Computed values

cubic GaP, sulfur–sulfur defect pair (S_{P}–S_{P}), charge +1, spin 1/2, about C2v symmetry, nucleus: P with 4 Ga at 2.35 to 2.36 Å, 9.7 Å from the atom with the most spin, mean of 4 alike by r²SCAN on HSE06 geometries (remark: this charge is never the stable one) -> Voronoi spin population of the atom 0.002 electrons
zinc-blende SiGe (space group F-43m), Ga on Si's site next to Ga on Si's site, an ordered alloy, charge -1, spin 1/2, about C2v symmetry, nucleus: Si with 4 Ge at 2.40 Å, 6.05 Å from the atom with the most spin, mean of 2 alike by DFT-HSE06 (remark: the cell is far too small for this state) -> Voronoi spin population of the atom 0.025 electrons, spin-up minus spin-down s occupation in the atom's PAW sphere 0.001 electrons, l = 1 component of the spin population in the atom's PAW sphere 0.010 electrons, integrated d spin density inside the atomic PAW sphere 0.001 electrons
wurtzite AlN (space group P63mc), Ta on Al's site, charge +1, spin 1/2, about Cs symmetry, nucleus: Ta with 5 N at 1.96 to 2.78 Å, part of the defect and with the most spin by r²SCAN on HSE06 geometries -> Voronoi spin population of the atom 0.662 electrons
Si-I, selenium–nickel defect pair (Se_{Si}–Ni_{i}), charge +1, spin 1/2, about Cs symmetry, nucleus: Se with 1 Ni at 2.43 Å and 4 Si at 2.46 to 2.68 Å, part of the defect, 2.49 Å from the atom with the most spin by DD-PBE0 on HSE06 geometries (remark: probably depends on the cell's size) -> Voronoi spin population of the atom 0.049 electrons